Simulation summary

AgFe(CO3)2 in R-3 was studied in r²SCAN+U, where its principal EFG component V_zz at the O site equals 12.1 ×10²¹ V/m², its oxygen electric field gradient (EFG) asymmetry parameter equals 0.94, its size of the O NMR quadrupolar coupling C_Q equals 7.49 MHz and its highest O NQR frequency equals 2.00 MHz.
Within r²SCAN+rVV10 shifted to the HSE06 gap, Tl₂GeIBrCl₂ in No. 107 is found to have a zero-frequency electronic refractive index of 2.44, a high-frequency dielectric constant ε_∞ of 5.96, an optical constant n at 589 nm of 2.81, a long-wavelength birefringence of 0.027, an optical birefringence at 589 nm of 0.198 and a photon energy at which the direct absorption coefficient reaches 1 μm⁻¹ of 1.95 eV.
AlVF₆ in No. 148 was studied in r²SCAN + spin-orbit coupling, where its m_orb(V) for M ∥ c equals -0.027 μB and its orbital contribution to the V magnetic moment with spins oriented along the a axis equals -0.039 μB.
Within r²SCAN+rVV10, C₁₇H₁₅ClO in No. 2 is found to have an average Bader volume per C atom of 10.2 Å3, an average Bader volume per H atom of 6.4 Å3, an average Bader volume per O atom of 17.8 Å3 and an average Bader volume per Cl atom of 29.3 Å3.
Within r2SCAN meta-GGA, Pr₂NiGa₁₂ in No. 125 is found to have a heat of formation of -0.45 eV atom⁻¹.
Within r2SCAN meta-GGA, Ni₃AgSb₈ in No. 148 is found to have a shortest Ni–Sb distance of 2.56 angstrom and a shortest Ag–Sb distance of 2.81 angstrom.
Within r²SCAN+rVV10, Sr3InN in Pm-3m is found to have a highest spin moment in any atom-centred sphere of 0.49 μB.
YRh₃P in No. 107 was studied in r2SCAN meta-GGA, where its plasma energy equals 3.53 eV, its root-mean-square Fermi velocity equals 4.31 ×10⁵ m/s, its electrical resistivity times electron MFP equals 17.6 ×10⁻¹⁶ Ω m², its lowest plasma frequency ω_p equals 3.49 eV, its plasma frequency along the direction where it is highest equals 3.61 eV and its resistivity–mean free path product along the best axis equals 16.9 ×10⁻¹⁶ Ω m².
Na₂CeSnI₈ in No. 10 was studied in r²SCAN+rVV10, where its shortest Sn–I distance equals 3.01 angstrom, its shortest Ce–I distance equals 3.05 angstrom and its shortest Na–I distance equals 3.09 angstrom.
Within r²SCAN+rVV10, AgIrTe₂ in No. 166 is found to have a formation energy relative to the convex hull of 154 meV per atom, an E_coh of 4.05 eV atom⁻¹, a ρ of 8.46 g/cm^3 and an E_form (SOC) of -0.084 eV atom⁻¹.
Ca₄FeN₄ in No. 73 was studied in r2SCAN meta-GGA, where its heat of formation equals -0.92 eV atom⁻¹.
Cr2W3O12 in R-3 was studied in r²SCAN+U, where its magnetic moment per atom equals 0.00 μB per atom.
Within r2SCAN meta-GGA, Pb₂CuPaS₅ in No. 36 is found to have an electron effective mass along the a axis of 3.7 m₀, an electron effective mass along c of 14 m₀ and an effective electron mass in the b direction of 44 m₀.
Within r2SCAN meta-GGA, Au₄Sn₂BiSb in No. 139 is found to have a volume-specific absorption cross-section σ_abs/V of a small sphere in H₂O (400–700 nm) of 6.3 μm²/μm³ and a volume-specific absorption cross-section σ_abs/V of a small sphere in H₂O (700–1350 nm) of 1.8 μm²/μm³.
The 193Ir Mössbauer spectrum of SrIr2Ga3 in Cmcm was studied in r2SCAN meta-GGA, where its iridium isomer shift referenced to metallic iridium equals -0.34 mm/s.
Within r²SCAN+U, Zn₃Co₂Al₄O₁₂ in No. 12 is found to have a formation energy relative to the convex hull of 0.0 meV per atom and a ρ of 5.16 g/cm^3.